| crystal | case | theory | remark | shortest bond length C-H [Å] | longest bond length C-H [Å] | bond length C-N [Å] | height above the adsorbate-free surface's top heavy atom [Å] |
|---|---|---|---|---|---|---|---|
| bare AlN(10-10) surface | C atom (bonded to 3 H and N; one of 8 alike) of intact adsorbed Hf(NMe2)4, at a coverage of 0.59/nm² | r²SCAN+rVV10 | partly dissociated, with a bond stretched by over 18% | 1.09 | 1.10 | 1.44 | 5.0 |
| Si(100)-(2×1):F with F–Si–Si–F dimers | C atom (in C9H17N2Zr; bonded to 3 H and N; one of 4 alike) of reacted ZrCp(NMe2)3 (split into C9H17FN2Zr (with F from the slab, on F) and C2H6N (on Si)), at a coverage of 0.85/nm² | r²SCAN+rVV10 | other products may be lower | 1.09 | 1.10 | 1.44 | 3.0 |
| hydroxyl-terminated hexagonal La2O3(0001) with a surface OH density of 10.0 nm⁻² | C atom (in C4H13N2OTi; bonded to 3 H and N; one of 4 alike) of the adsorbed product of the step O-Ti(NMe2)3* + H2O → O-Ti(NMe2)2(OH)* + HNMe2 (earlier: Ti(NMe2)4 binds at O-H and loses NMe2 as HNMe2), at a coverage of 0.83/nm² | r²SCAN+rVV10 | one of several forms of this termination; the surface is metastable, as it has a lower form; the product may have lower forms | 1.09 | 1.11 | 1.44 | 4.0 |
| bare Ti(0001) | C atom (in C2H6N; bonded to 3 H and N) of reacted SiMe2(NMe2)2 (split into C4H10NSi (on Ti), 2 × H (on Ti) and C2H6N (on Ti)), coverage 0.84 per nm² | r²SCAN+rVV10 | other products may be lower | 1.09 | 1.10 | 1.47 | 2.9 |